Simulation summary

Within r²SCAN, tetragonal YAgF4 (I41md, #109) is found to have a DOS effective mass m_d* of the conduction band of 0.64 m_e, an effective conduction band density of states (300 K) of 1.3e+19 cm^-3, a gap to the next-higher conduction band of 2.69 eV, an effective hole mass of 14 m_e, a hole density-of-states effective mass of 16 m_e and a N_V (300 K) of 1.6e+21 cm^-3.